Calculations on a thin (001)-oriented layer of DyGeTi (t ≈ 8 Å, outermost Dy atoms replaced with Sc) with HLE17 yield a net magnetization of 0.30 μB per atom.
With DFT-PBEsol, we obtain for triclinic Ag$_{14}$AuMn (#2) a net magnetization of 0.26 μB per atom.
Calculations on a thin (10-10)-oriented layer of Fe$_{2}$Ge (t ≈ 11 Å, outermost Fe atoms replaced with Co) with HSE12s yield a net magnetization of 1.86 μB per atom.
With hybrid DFT (HSE06), we obtain for trigonal Cu$_{2}$Ni$_{7}$(11-20) surface (#162) (8.5 Å thick) (remark: doubtful: the cells may be in different spin or electronic states, so their differences needn't come from the stated change) a net magnetization of 0.66 μB per atom.
With DFT-PBEsol, we obtain for cubic Be$_{3}$Cr$_{4}$Ru$_{8}$Sn (#221) a net magnetization of 0.16 μB per atom.
Calculations on CoCu6Al (R-3m) with HISS yield a net magnetization of 0.24 μB per atom.
Calculations on the (110) surface of TiNbMnRu (P4mm) (6.4 Å film) with DFT-PBEsol yield a net magnetization of 0.23 μB per atom.
Calculations on monoclinic Co$_{2}$Pt(100) surface (#12) (11.6 Å thick) with DFT-PBEsol yield a net magnetization of 1.34 μB per atom.
Calculations on orthorhombic Ni$_{2}$Pd(100) surface (#71) (6.5 Å thick) with DFT-PBEsol yield a net magnetization of 0.58 μB per atom.
With DFT-PBEsol, we obtain for monoclinic CrF$_{4}$Na$_{2}$(010) surface (#14) (18.7 Å thick) a net magnetization of 0.57 μB per atom.
Calculations on tetragonal Sn$_{2}$TmZn (#129) with DFT (r2SCAN) yield a net magnetization of 0.38 μB per atom.
Calculations on tetragonal N$_{2}$SbU$_{2}$(101) surface (#139) (7.3 Å thick) with DFT (LDA) yield a net magnetization of 0.60 μB per atom.